First-principles data

- VP₄ (No. 12), (001) facet, 19.5 Å film: PBEsol+DMFT long-time d-shell moment in the paramagnet (maximum over sites) 0.492 Bohr magnetons, largest instantaneous d-shell moment m_inst 1.903 Bohr magnetons, quasiparticle mass enhancement 1.359
- Al2AsSb (Pm): MACE-MPA-0 (machine-learned potential) bulk modulus B0 61 GPa
- Mg₆InGa₅ (No. 12): LDA D(E) averaged from about 0.4 eV below to about 0.4 eV above EF 0.347 states/eV per atom
- LaYLu₄N₆ (No. 5): GGA-PBEsol cell volume per atom 14.1 Å^3/atom
- W₂V₂S₇Se (No. 156), neutral vanadium-on-W antisite defect (site 2 of 2), 36-atom cell: PBEsol+DMFT long-time d-shell moment in the paramagnet (maximum over sites) 0.492 Bohr magnetons, largest instantaneous d-shell moment m_inst 1.830 Bohr magnetons
- SrRh₂P₂ (No. 139), neutral V(Sr), 25-atom cell, from the pure elements: GGA-PBEsol ΔEf 2.70 eV
- AgFeZr2F11 (C2/m), Y substituting for Zr, 1 in 4: r2SCAN+rVV10 theoretical largest energy gap near the Fermi level 0.918 eV, theoretical E_LUMO − E_HOMO 0.000 eV
- Y₄C₂Te (No. 11), neutral V(Y) (14-fold site), 28-atom cell: GGA-PBEsol D(E) averaged from about 0.4 eV below to about 0.4 eV above EF 0.461 states/eV per atom
- Zr₃TiB₂ (No. 8): HISS theoretical band gap 0.00 eV
- Sc₁₀Sb₃As₃ (No. 189): HSE12s D(E) averaged from about 0.4 eV below to about 0.4 eV above EF 0.616 states/eV per atom
- Sc4Pd2NiZn (R-3m), (11-20) surface, 4.6 Å film: r²SCAN mean NN distance 2.579 angstrom, film thickness measured between the outermost atomic centers 2.475 angstrom, shortest nearest-neighbor distance 2.528 angstrom
- MoPd₁₂ (No. 204), neutral Mo(Pd), 26-atom cell: vdW-DF-C09 D(E) averaged from about 0.4 eV below to about 0.4 eV above EF 1.021 states/eV per atom